{"compound": "gas-phase silylation Co(acac)2 + SiH2Cl2 → Co(SiHCl2)(acac) + Hacac", "system": "Hacac: acetylacetone (enol), acac: acetylacetonate", "method": "ωB97X-D3(BJ)", "Co-O distance (reacting bond in the first reactant) [Å]": 1.95, "Co-O Mayer bond order (reacting bond in the first reactant)": 0.97, "Hirshfeld charge on the Co in the first reactant [e]": 0.43, "H-Si distance (reacting bond in the second reactant) [Å]": 1.47, "H-Si Mayer bond order (reacting bond in the second reactant)": 0.94}
{"compound": "α-cristobalite SiO2(101) with 4.9 single silanols per nm²", "system": "reaction B-O-H* + SiH3(NiPr2) → B-O-SiH3* + HNiPr2 (next cycle's ligand exchange; following O-H* + BCl3 → O-BCl2* + HCl and then O-BCl2* + H2O → O-BCl(OH)* + HCl and then O-BCl(OH)* + H2O → O-B(OH)2* + HCl; the grafted B is bonded to one O of the surface), 1.63 nm² cell", "method": "r²SCAN+rVV10", "length of the new Si-O bond in the product [Å]": 1.67}
{"compound": "P42/mnm phase of SnO2 in which lead substitutes for 2.08% of the tin atoms (5.7×10²⁰ dopants per cm³)", "system": "periodic dopants in charge state q = 0, undoped lattice parameters from r2SCAN, w/o SOC", "method": "TASK on r²SCAN geometries", "remark": "the same calculation in HSE06 missed its lab check", "theoretical change in the band gap on doping (between the host-like band edges) [eV]": -0.104}
{"compound": "In-Ga-O in the amorphous phase (In:Ga at. ratio 1:1)", "system": "O atom (bonded to 3 Ga; 3.10 Å from the defect) at interstitial H (charge +1; as a hydroxyl; nearest metals Ga at 2.3 Å, Ga at 2.5 Å, In at 2.7 Å, In at 2.8 Å and Ga at 3.3 Å)", "method": "r²SCAN", "remark": "not checked against measurements; a learned potential made the glass; includes a lasting rearrangement of the glass; without the cell's charged background, about 0.2 eV higher per unit of positive charge; with the core hole its sign may differ", "initial-state O 1s binding-energy shift (relative to its element's mean in the defect-free film) [eV]": -0.09, "initial-state O 1s binding-energy shift (relative to the same atom without the defect) [eV]": 0.10}
{"compound": "zinc-blende ZnSe", "space_group": "F-43m", "system": "Ti on Zn's site, net spin 0 μB at charge +2 and 1 μB at charge +1", "method": "HISS", "remark": "such values missed their lab check", "vertical emission energy if radiative (electron capture at charge +2) [eV]": 2.31, "vertical photoionization energy (hole release from charge +2) [eV]": 0.55}
{"compound": "hexagonal Pd2Si", "space_group": "P-62m", "system": "free-standing wire, 0.87 nm across and running along [2-1-10],, 27-atom Pd18Si9 repeat unit, axial transport at 300 K", "method": "r²SCAN", "remark": "not checked against measurements; partly reconstructed from the ideal cut; very sensitive to the Fermi level", "ballistic conductance [G₀]": 3.15, "ballistic conductance per cross-sectional area [×10¹⁵ S/m²]": 0.413, "ratio to the bulk's ballistic conductance per area": 1.16, "ratio to the bulk's conductivity (at the same constant relaxation time)": 0.975}
{"compound": "gaseous CrO2Cl2", "system": "name: dichlorodioxochromium", "method": "binary-encounter-Bethe (BEB) theory on G0W0 levels//ωB97X-D3(BJ)", "remark": "not checked against measurements", "peak total electron-impact ionization cross section [Å²]": 12.3, "electron energy at the peak of the ionization cross section [eV]": 84}
{"compound": "MoBr4* + H* → MoBr3* + HBr* reaction on the tetragonal polymorph of MoSi2, (110) surface, Mo/Si-terminated", "method": "r²SCAN+rVV10//rev-vdW-DF2", "remark": "this method puts whole depositions too far uphill", "reaction energy (each species adsorbed separately) [eV]": 1.81}
{"compound": "Ge substituting for Rh at the Σ3 (112)[1-10] symmetric tilt grain boundary in CsCl-type RhAl", "system": "one solute atom per 0.87 nm²", "method": "GGA-PBEsol", "remark": "not checked against measurements", "Rice-Wang change in the work of separation per solute atom (negative if embrittling) (solute at its most stable site on either fracture surface) [eV]": -2.61}
{"compound": "stack of α-In2Se3 (fourfold side down), α-In2Se3 (fourfold side up) and α-In2Se3 (fourfold side down) (bottom to top) in AbBcA BaCcB CaAbC stacking", "system": "anion positions in capital letters, lowest atomic plane first", "method": "rev-vdW-DF2", "remark": "not checked against measurements; sensitive to the choice of valence shells", "interlayer binding energy (per interface) [meV/Å²]": 16.49}
{"compound": "gaseous VBr2", "system": "name: vanadium dibromide", "method": "binary-encounter-Bethe (BEB) theory on G0W0 levels//ωB97X-D3(BJ)", "remark": "not checked against measurements", "peak total electron-impact ionization cross section [Å²]": 12.2, "electron energy at the peak of the ionization cross section [eV]": 65}
{"compound": "an O vacancy near the interface of amorphous SiO2 on β-Ga2O3(-201)", "system": "3.0 Å into the β-Ga2O3 from interface 2, at a site bonded to 4 Ga", "method": "r²SCAN", "remark": "one site in one model; a metastable level in HSE06; the same calculation in HSE06 missed its lab check", "transition level above valence band of β-Ga2O3 (+1/0) [eV]": 1.83}
{"compound": "AlH2(dmap) adsorbed on Al-terminated Ni2Al3(10-11)", "system": "dmap: 1-dimethylamino-2-propoxide", "method": "detailed balance with unit sticking on optB88-vdW//rev-vdW-DF2", "remark": "the same calculation in rev-vdW-DF2 missed its lab check on binding energies", "log10 of the desorption rate constant in s⁻¹ (200 °C)": -7.1, "log10 of the desorption rate constant in s⁻¹ (300 °C)": -2.6, "log10 of the desorption rate constant in s⁻¹ (400 °C)": 0.6}
{"compound": "Br-adsorbed ZrN(100) (θ = 9.5 Br/nm², initially adsorbate-free surface)", "system": "0.84 nm^2 surface supercell", "method": "rev-vdW-DF2//r²SCAN+rVV10", "work function [eV]": 5.58, "change in work function from the unmodified surface [eV]": 2.86}
{"compound": "monoclinic HfO2", "system": "La incorporated on the Hf sublattice paired with W incorporated on the Hf sublattice, charge +2, spin 1/2, about C1 symmetry, nucleus: La with 7 O at 2.30 to 2.42 Å, part of the defect, 4.38 Å from the atom with the most spin", "method": "DD-PBE0 on HSE06 geometries", "remark": "the isotropic part lacks core polarization", "isotropic ¹³⁹La hyperfine coupling a [MHz]": 111, "axial ¹³⁹La hyperfine coupling b (A∥ = a + 2b) [MHz]": 36.2}
{"compound": "m-ZrO2", "system": "C incorporated on the O sublattice paired with Ca incorporated on the Zr sublattice, charge -1, spin 1/2, on the O site with 3 Zr at a mean 2.09 Å, about C1 symmetry, nucleus: O with 3 Zr at 2.06 to 2.10 Å, 2.77 Å from the atom with the most spin", "method": "r²SCAN on HSE06 geometries", "remark": "in a test radical the isotropic part was over 25% off the all-electron value", "isotropic ¹⁷O hyperfine coupling a [MHz]": -14.2, "axial ¹⁷O hyperfine coupling b (A∥ = a + 2b) [MHz]": -4.66}
{"compound": "bond scission (CH3)2NNH2(a) → CH3N(CH2)NH2(a) + H(a) on Mo(110) with an ethylbenzene adlayer of 1.7 molecules/nm²", "system": "1.75 nm² cell, PhEt: ethylbenzene", "method": "r²SCAN+rVV10//rev-vdW-DF2", "remark": "the same calculation in rev-vdW-DF2 missed its lab check on clean surfaces' barriers; the search may have missed a lower arrangement of the layer; any barrier to entering the layer is left out", "energy of the transition state relative to the gas-phase reactant [eV]": -1.08}
{"compound": "orthorhombic Ni2Si", "space_group": "Pnma", "system": "Co diffusion by exchange with a vacancy, replacing nickel, paired with a nickel vacancy, b the shortest and c the longest axis", "method": "PBEsol on r²SCAN geometries", "magnetic moment of Co (at the transition state) [μB]": 0}
{"compound": "reaction in which OH⁻ cleaves the Ti–N bond of Ti(OH)3-NHTi(OH)3, a model fragment of an oxidised titanium nitride surface, in an aqueous medium", "system": "3 more waters included explicitly, 1 mol dm⁻³ etchant, proceeds by hydrolysis", "method": "ωB97M-V/SMD//B3LYP-D4", "remark": "this method missed its lab check; includes the metal's uptake of water; the metal may hold too few waters; forms with a further bridge, which can be much lower, were left out", "Gibbs energy of the product complex relative to the separated reactants (25 °C) [kJ/mol]": -116.6}
{"compound": "amorphous InGaZnO4 cooled from the melt at 3 K/ps", "system": "In atom (neighbours O at 2.05, 2.07, 2.18, 2.29 and 2.31 Å; nearest metal Ga at 3.11 Å; 2.08 Å from the defect) at an O vacancy holding one H (charge 0; as H on metal; the missing O was bonded to 1 In, 1 Ga and 2 Zn; nearest metals Ga at 2.0 Å, In at 2.1 Å, Zn at 2.1 Å, Ga at 2.9 Å and Zn at 3.3 Å)", "method": "LAK on r²SCAN geometries", "remark": "a learned potential made the glass; this form is never the stable one in HSE06", "net s spin on the atom (in its PAW sphere) [electrons]": 0.021, "net p spin on the atom (in its PAW sphere) [electrons]": 0.030, "net d spin on the atom (in its PAW sphere) [electrons]": 0.016}
{"compound": "single Pd adatom at a close-packed step on vicinal Pt(100)", "method": "transition-state theory on r²SCAN+rVV10", "remark": "this method missed its lab check on barriers; the program warned about an electronic state; the prefactor is assumed, and may be tenfold off", "rate per path of descending the step by exchange (25 °C) [s⁻¹]": 3e-08, "rate per path of descending the step by exchange (100 °C) [s⁻¹]": 0.00031, "rate per path of descending the step by exchange (250 °C) [s⁻¹]": 11, "rate per path of descending the step by exchange (400 °C) [s⁻¹]": 3900}
{"compound": "Ni(CH2CHCH2)Cp adsorbed on Si-terminated NiSi2(111) precovered with 2.6 N(CH3)2 per nm²", "system": "cell cross-section 1.15 nm^2", "method": "rev-vdW-DF2", "shortest bond from adsorbate Ni to surface Si [Å]": 2.35, "shortest bond from adsorbate C to surface Si [Å]": 1.91, "longest Ni-C bond length within the adsorbate [Å]": 2.27, "longest C-C bond length within the adsorbate [Å]": 1.50}
{"compound": "wurtzite AlN", "space_group": "P63mc", "system": "Zr incorporated on the Al sublattice paired with a N self-interstitial, charge -1, spin 1/2, about C1 symmetry, nucleus: Al with 4 N at 1.78 to 1.92 Å, 1.78 Å from the atom with the most spin", "method": "r²SCAN on HSE06 geometries", "remark": "this charge is never the stable one", "quadrupole coupling eQVzz/h of ²⁷Al [MHz]": 9.32, "net spin on the atom (in its Voronoi cell) [electrons]": 0.009}
{"compound": "one rhenium atom on an unsupported 1H-WSe2 monolayer with two neighbouring columns of selenium removed", "system": "at the first-order saddle point of the penetration path", "method": "r²SCAN+rVV10", "deformation energy of the sheet [eV]": 2.81}
{"compound": "gaseous RhOI", "system": "name: iodooxorhodium", "method": "G0W0@ωB97X-D3(BJ)//ωB97X-D3(BJ)", "remark": "not checked against measurements", "binding energy of occupied level 7 (counted from the highest, with levels of like energy grouped) [eV]": 11.5, "binding energy of occupied level 8 (counted from the highest, with levels of like energy grouped) [eV]": 11.7, "binding energy of occupied level 9 (counted from the highest, with levels of like energy grouped) [eV]": 12.0, "binding energy of occupied level 10 (counted from the highest, with levels of like energy grouped) [eV]": 13.2, "binding energy of occupied level 11 (counted from the highest, with levels of like energy grouped) [eV]": 13.6, "binding energy of occupied level 12 (counted from the highest, with levels of like energy grouped) [eV]": 14.6}
{"compound": "CCC* on Co/Si-terminated CoSi2(110)", "method": "rev-vdW-DF2", "net Bader charge on the adsorbate [e]": -1.78, "work function change on adsorption (one adsorbate per 1.21 nm²) [eV]": 0.11, "highest harmonic wavenumber of the adsorbate [cm-1]": 1674}
{"compound": "zinc-blende GaAs", "space_group": "F-43m", "system": "Ga on As's site next to interstitial H, charge 0, spin 1/2, about Cs symmetry, nucleus: Ga with 3 As at 2.43 to 2.45 Å, 1 Ga at 2.57 Å and 1 H at 2.74 Å, 2.57 Å from the atom with the most spin", "method": "HSE", "net spin on the atom (in its Voronoi cell) [electrons]": 0.211, "net s spin on the atom (in its PAW sphere) [electrons]": 0.024, "net p spin on the atom (in its PAW sphere) [electrons]": 0.164, "net d spin on the atom (in its PAW sphere) [electrons]": 0.014}
{"compound": "zincite (ZnO)", "system": "S incorporated on the O sublattice paired with S incorporated on the O sublattice, charge +1, spin 1/2, about Cs symmetry, nucleus: Zn with 2 O at 1.89 Å and 2 S at 2.27 Å, 2.27 Å from the atom with the most spin", "method": "DD-PBE0 on HSE06 geometries", "remark": "this charge is never the stable one; the isotropic part lacks core polarization", "isotropic ⁶⁷Zn hyperfine coupling a [MHz]": -21.9, "axial ⁶⁷Zn hyperfine coupling b (A∥ = a + 2b) [MHz]": 3.57}
{"compound": "Al(hfac) adsorbed on Al/Cu-terminated θ-CuAl2(101)", "system": "hfac: hexafluoroacetylacetonate", "method": "rev-vdW-DF2", "net Bader charge on the adsorbate [e]": -0.81, "work function change on adsorption (one adsorbate per 1.88 nm²) [eV]": 0.47, "highest harmonic wavenumber of the adsorbate [cm-1]": 3099}
{"compound": "GeSe2 with an amorphous structure", "system": "reaction Ge-Se + HBr → Ge-Br + H-Se of one molecule with one Ge-Se bond, at one 2.51 Å bond picked as typical, with the attacked Ge bonded to 3 Se and 1 Ge, and the leaving Se to 3 Ge at angles of 105° and 111° to the bond", "method": "r²SCAN on r²SCAN+rVV10 geometries", "remark": "not checked against measurements; a learned potential made the glass", "energy of the molecule beside the bond before it reacts (relative to the free gas and the empty glass) [eV]": -0.23}
{"compound": "cassiterite (SnO2)", "system": "N incorporated on the O sublattice paired with Zn incorporated on the Sn sublattice, charge 0, spin 1/2, about C1 symmetry, nucleus: Sn with 6 O at 2.02 to 2.27 Å, 3.12 Å from the atom with the most spin", "method": "DD-PBE0 on HSE06 geometries", "net spin on the atom (in its Voronoi cell) [electrons]": 0.011}
{"compound": "dissociation of [Co(C3H4N2)(H2O)5]³⁺ into [Co(C3H4N2)(OH)(H2O)4]²⁺ and H⁺ in water", "system": "ligand, in any protonation state: imidazole", "method": "DLPNO-CCSD(T)/CBS//B3LYP-D4 plus ωB97M-V/SMD solvation with no outer waters and a literature proton hydration energy", "remark": "the same calculation in ωB97M-V/SMD missed its lab check; the method's mean absolute error on like measurements is 4.4 log units; a species may have a lower form", "pKa at 25 °C": -5.3}